Computed values

With DFT (LDA), we obtain for rhombohedral Pb5Se2Te5Zn2 (R3m, rhombohedral) (using the Pb5Cd2Se2Te5 cell parameters) (remark: doubtful: the gap is so narrow that the bands may be crossed or inverted) a calculated band gap of 0.14 eV. With DFT-HSE06, we obtain for tetragonal Ge2SSe3Sn2 (I4/mmm, tetragonal) a calculated band gap of 0.00 eV. Calculations on tetragonal CdPbSe2 (I-42d, tetragonal) with DFT-HSE06 yield a calculated band gap of 1.91 eV. Calculations on orthorhombic FeRuZn6 (Cmcm, orthorhombic) with DFT-HSE06 yield a calculated band gap of 0.00 eV. With DFT-HSE06, we obtain for trigonal Sc6SeTe8 (P3m1, trigonal) (biaxially strained by +1% in the (0001) plane) a calculated band gap of 1.22 eV. With MS2, we obtain for monoclinic AuI4Tl (C2/m, monoclinic) (under 2 GPa) a calculated band gap of 0.40 eV. Calculations on trigonal CdPb5Se3Te3 (P3m1, trigonal) (biaxially strained by -4.5% in the (11-20) plane) with DFT (LDA) yield a calculated band gap of 0.21 eV. With HSE06+D3(BJ), we obtain for triclinic C7H10O5 (P1, triclinic) (under 1 GPa) a calculated band gap of 6.57 eV.